Simulation summary

trigonal K₂BaTa₃O₉ (potassium barium tantalum oxide) (P-3m1), Zr at the Ta position (site 2 of 2), 1 out of 6 / LAK / average DOS within approximately ±0.4 eV of the Fermi level 0.122 states/eV per atom
ScNbCo2 (P4/mmm), (110) surface, 4.3 Å film / DFT-LDA / magnetic moment 0.00 μB per atom
trigonal Sn₇Ge₇Si₂ (P3m1), neutral Ge-site vacancy (site 3 of 7), 48-atom cell, μi = μi(pure element) / r²SCAN+D3(BJ)-ATM (remark: doubtful) / ΔEf 1.73 eV
(010) monoclinic Ba₂SiO₄ surface (P2₁/m), film thickness 5.7 Å / HSE12s / ionization potential 5.59 eV
cubic Cu₇BiO₁₂ (copper bismuth oxide) (Im-3), neutral Bi-on-Cu antisite defect (6-fold site), 40-atom cell, μi = μi(pure element) / HSE06 hybrid DFT (remark: doubtful: it includes the strain energy of another functional's geometry) / ΔEf -2.06 eV
Fe4Co3Ni9 (R-3m), Mo substituting for Fe (next to 3 Co and 9 Ni), 25% Mo / DFT (PBEsol) / cell parameter a 4.967 Å / unit-cell parameter c 24.32 Å / average nearest-neighbor distance at the 12-coordinate dopant site 2.494 Å / relative change in mean atomic volume 2.320 %
BaPt2In (P63/mmc) / r2SCAN meta-GGA / mean atomic volume 26.0 Å³/atom
cubic intermetallic Ti₂Ni (Fd-3m), Nb at the Ti position (6-fold site), 1 out of 16 / rev-vdW-DF2 / average DOS within approximately ±0.4 eV of the Fermi level 1.481 states/eV per atom
LaRhGeO (P4/nmm), (100) surface, 6.2 Å film / PBEsol+DMFT / computed E_gap 0.00 eV
WSTe, sheet / DFT-LDA (remark: doubtful) / electron affinity (EA) 4.82 eV
(101) tetragonal intermetallic Co₃Pt₂Al surface (P4/mmm), film thickness 10.4 Å / DFT (PBEsol) / average DOS within approximately ±0.2 eV of the Fermi level 1.214 states/eV per atom / spin polarization around the Fermi energy -51.63 % / largest atomic spin magnetic moment 1.968 μB
monoclinic SnGeZrF₈ (Cm) / SevenNet-0 (machine-learned potential) (remark: doubtful: it includes the strain energy of another functional's geometry) / excess enthalpy over a mechanical mixture of C2/m Ge₂ZrF₈ and C2/m Sn₂ZrF₈ -6.695 meV per atom